DFT results

Calculations on ordered Ga0.5Al0.5N [I-42d, No. 122] ((001) plane strained biaxially by -0.75%) with HSE06 yield a theoretical electronic band gap of 4.35 eV.

Calculations on HfTeHBr [R3m, No. 160] with DD-RSH-CAM+SOC yield a theoretical electronic band gap of 2.01 eV.

With HISS, we obtain for Y3RuAl3Sn2 [P-62m, No. 189] a theoretical electronic band gap of 0.00 eV.

Calculations on Y2Ni2Sn [Immm, No. 71] with HSE12s yield a theoretical electronic band gap of 0.00 eV.

Calculations on Sn2Pb9Si [P3m1] with HSE06 yield a theoretical electronic band gap of 0.00 eV.

With GW (G0W0@r²SCAN), we obtain for B3 ZnO (+2.4% uniaxial deformation along [001], cell otherwise fixed) a theoretical electronic band gap of 2.22 eV. In experiments on unstrained ZnO (zinc blende, F-43m), the band gap is 3.27 eV.

With LDA (VWN), we obtain for ZrRhP [F-43m, No. 216] a theoretical electronic band gap of 1.42 eV.

With LDA, we obtain for Mo2Si [I4/mmm, No. 139] a theoretical electronic band gap of 0.00 eV.

With DD-r²SCANH, we obtain for Mg2In2O5 [R3m, No. 160] a theoretical electronic band gap of 4.10 eV.

With LDA, we obtain for Mg2Ge2PN3 [C2, No. 5] a theoretical electronic band gap of 1.32 eV.

Calculations on Ti3TeSe [Cmcm, No. 63] with rMS-RPBEl yield a theoretical electronic band gap of 0.00 eV.

With v2-sregTM, we obtain for ordered MgSe0.5Te0.5 [P3m1, No. 156] a theoretical electronic band gap of 2.18 eV.